First-principles data

At the PBEsol+SOC level, Ba1 Gd1 O2 (11-20) [#166] (5.3 Å thick film) shows a surface energy of 1.16 J/m².
At the MS-B86bl level, Hg2 Se4 Te1 Zn3 (010) [#160] (6.3 Å thick film) (remark: doubtful: it includes the strain energy of another functional's geometry) shows a surface energy of 0.15 J/m².
At the PBEsol level, a Pb substitutional on Al in Al2 P2 Sr1 [#194] (on 1 of 12 sublattice sites) shows a substitution energy of 1.39 eV.
At the PBEsol level, BeAg2SiTe2Se2 [C2] shows a bulk modulus of 57 GPa.
At the r2SCAN level, a P substitutional on As in As2 Ga1 Ni7 [#139] (on 1 of 10 sublattice sites) shows a lattice constant a of 3.636 Å, a lattice constant c of 18.49 Å, a mean distance from the doped site to its 8 nearest neighbours of 2.243 Å and a change in volume per atom of -0.745 %.
According to r2SCAN, the (11-20) surface of VWTaC3 [P3m1] (7.6 Å film) has a work function of 4.22 eV.
At the AM05 level, a Ni substitutional on Fe in B3 Fe2 [#194] (dopant: Ni, 25%) shows a density of states within about 0.4 eV of the Fermi level of 0.399 states/eV per atom.
According to PET-OMAD-S (machine-learned potential), an Al substitutional on B (6-fold site) in B3 Ru2 [#194] (on 1 of 24 sublattice sites) has a substitution energy of 1.46 eV.
At the Tersoff (force field) level, Ge1 Si2 [#96] shows a bulk modulus of 37 GPa.
According to r²SCAN+D3(BJ), double perovskite MgLa2IrO6 (010) (11.2 Å thick film) has a largest spin moment on one atom of 0.526 μB.
At the r²SCAN+D3(BJ)-ATM level, a neutral Mg-site vacancy in Cu2 Mg1 Y2 [#127] (30-atom supercell) shows a density of states within about 0.4 eV of the Fermi level of 0.803 states/eV per atom.
At the optB86b-vdW level, Ca5 Se4 Te1 (001) [#87] (11.9 Å thick film) (remark: doubtful: it includes the strain energy of another functional's geometry) shows a surface energy of 0.52 J/m².
At the r²SCAN+SOC level, a neutral native Y interstitial in Cu2 Ga1 Y2 [#12] (35-atom supercell) shows a density of states within about 0.4 eV of the Fermi level of 0.697 states/eV per atom.
According to HSE06, Mg5 P4 Sr1 [#164] has a mean electron mass of 0.49 electron masses.
At the r²SCAN+SOC level, a Zr substitutional on Ti in Au1 Ru1 Ti2 [#123] (on 1 of 16 sublattice sites) shows a density of states within about 0.4 eV of the Fermi level of 0.843 states/eV per atom.
At the r²SCAN+rVV10 level, a neutral Ni-on-Pd antisite in Hf2PdNiSi4 [Pm] (32-atom cell) shows a density of states within about 0.4 eV of the Fermi level of 0.448 states/eV per atom.
According to HSE12s, a neutral Cu-site vacancy in Cu1 Sb1 Yb1 [#194] (24-atom supercell) (remark: doubtful) has a density of states within about 0.4 eV of the Fermi level of 0.158 states/eV per atom.
According to PBEsol, cementite-type Cr3C (010) (9.9 Å thick film) has a density of states within about 0.2 eV of the Fermi level of 1.003 states/eV per atom.
According to PBEsol+DMFT, a W substitutional on vanadium (9-fold site) in Mg1 O10 V4 [#38] (on 1 of 12 sublattice sites) has a largest lasting moment of a d shell in the paramagnet of 1.023 μB and a largest instantaneous moment of a d shell of 1.617 μB.
At the PBEsol level, a neutral N interstitial in LaPd8Ni4 [I4/mmm] (26-atom cell, from the pure elements) (remark: doubtful: it relaxed to a cell whose proportions differ from the given one's by over 8%) shows a defect formation energy of 0.96 eV.
At the r2SCAN level, Ag3 F2 S1 (010) [#71] (7.3 Å thick film) shows a density of states within about 0.2 eV of the Fermi level of 0.264 states/eV per atom.
According to LDA+SOC, Cu1 Pt2 (001) [#139] (5.6 Å thick film) has a work function of 6.02 eV.
According to rev-vdW-DF2, Pd6 Sb1 Zr1 [#123] has a density of states within about 0.4 eV of the Fermi level of 0.439 states/eV per atom.
At the PBEsol level, a Ge substitutional on P (site 4 of 5) in Al2 In4 N1 P5 [#6] (on 1 of 10 sublattice sites) (remark: doubtful: the moment doesn't fit the electron count, so bands are partly filled on this k-mesh) shows a net spin moment of the cell of 0.688 μB and a largest spin moment on one atom of 0.136 μB.
According to r2SCAN, Ge substituting for Sb in NaBeSb [P63/mmc] (1 in 8) (remark: doubtful) has a net spin moment of the cell of 0.305 μB and a largest spin moment on one atom of 0.087 μB.
When bulk CuTa2O6 (phase not stated) is measured, the band gap is 2.4 eV. According to HSEsol, the (100) surface of CuTa2O6 [Imm2] (5.7 Å film) has a computed band gap of 2.69 eV.
According to r2SCAN, K1 Li2 Sb1 Se4 [#121] has a computed smallest direct gap of 1.660 eV.
According to PBEsol+DMFT, a Sb substitutional on Sn in A15 V3Sn [#223] (on 1 of 8 sublattice sites) has a largest lasting moment of a d shell in the paramagnet of 0.390 μB and a largest instantaneous moment of a d shell of 1.956 μB.
According to r²SCAN+SOC, Rh1 Ta1 (101) [#123] (9.1 Å thick film) (remark: doubtful: the cells may differ in a second way, such as a distortion that only some of them made, so their differences needn't come from the stated change) has a work function of 4.68 eV.
According to EAM (force field), Ti13Ni2 [P-1] has a bulk modulus of 113 GPa.
According to r2SCAN, Cd3ZnTe4 [Pmc21] has a mean electron mass of 0.10 electron masses.
At the r2SCAN level, Ag substituting for Mg in MgYCuP2 [P3m1] (1 in 9) shows a lattice constant a of 4.003 Å, a lattice constant c of 6.843 Å, a mean distance from the doped site to its 4 nearest neighbours of 2.553 Å and a change in volume per atom of 0.509 %.